DFT results

Q: What does DFT (r2SCAN) give for diffusion of the pair of substitutional Ta and a vacancy on Si sites along the (114)[1-10] symmetric tilt grain boundary in C11b MoSi2 (remark: not checked against measurements; may depend on the cell's width; may be too low, as the bulk's cell is small)?
A: The migration barrier in the easiest direction minus the bulk's, plus the segregation energy is -2.29 eV.